Sc2Co3Zn [R-3m, rhombohedral] / r²SCAN / density of states at the Fermi energy: 0.61 per eV per atom
TiRh2Au [P4/mmm, tetragonal] / r²SCAN / density of states at the Fermi energy: 0.64 per eV per atom